Task: estimate the r²SCAN result for In2Ga3O6N (#156).
Answer: bulk modulus K 195 GPa